Within r²SCAN, gallium at the silicon position (Ga(Si)) (next to 6 Co, 1 Mo and 6 Si) in MoCo₃Si₄ (R3, no. 146) (1-in-16 replacement) is found to have an energy of substitution of 0.59 eV.

YAu3Ga2 (C2/m) was studied in WC (remark: doubtful: it includes the strain energy of another functional's geometry), where its formation enthalpy equals -0.57 eV/atom.

Within PBEsol, a neutral interstitial helium atom (Heᵢ) in Rh (supercell of 27 atoms) is found to have a density of states within about 0.4 eV of the Fermi energy of 1.349 states/eV per atom.

La2PdNiSb2 (P-6m2) was studied in r²SCAN, where its density of states within about 0.2 eV of the Fermi energy equals 0.409 states/eV per atom.

A (101)-oriented surface of NiCu₄Al₅ (P4/mmm, no. 123) (thickness t = 8.7 Å) was studied in mBEEF, where its calculated E_gap equals 0.00 eV.

Within SevenNet-0 (machine-learned potential), magnesium at the silver position (Mg(Ag)) in AgGeTaO₅ (C2/c, no. 15) (1-in-4 replacement) is found to have an energy of substitution of -3.63 eV.

Er₂RuAu₃Sn₂ (P4̄m2, no. 115) was studied in r²SCAN, where its magnetization M equals 0.83 Bohr magnetons per atom.

Within rVV10, Mo5Ag2 (I4/mmm) is found to have a density of states within about 0.4 eV of the Fermi energy of 0.832 states/eV per atom.